Computed values

Formula & Case & Method & Remark & Result \\
\hline
gaseous MoCl4(NH2) & name: amidotetrachloromolybdenum & ωB97M-V//ωB97X-D3(BJ) & not checked against measurements; unsure, as CCSD(T) disagrees & vertical ionisation energy (VIE) 9.37 eV \\
gaseous Sn(NH2)3 & name: triamidotin & B2GP-PLYP-D3(BJ)//ωB97X-D3(BJ) & not checked against measurements & vertical ionisation energy (VIE) 7.38 eV; vertical electron affinity 1.39 eV; AEA 2.00 eV; vertical detachment energy of the anion 2.37 eV \\